Simulation summary

We ran HSE06 ΔSCF on a Si atom (bonded to 4 C at 1.85 to 1.96 Å; 3.0 Å from the defect's centre; 5.3 Å into the 4H-SiC from the other interface) at interstitial H (charge +1; 7.3 Å into the 4H-SiC from the interface) in a stack of nitrided SiO2 film on a 4H-SiC(11-20) substrate (remark: atoms' shifts narrowly missed their lab check; one small model of the interface; the frozen core made Si's shifts 12% too large in test molecules) and found that its core-level Si 2p binding-energy shift (relative to the same atom without the defect) is 1.07 eV.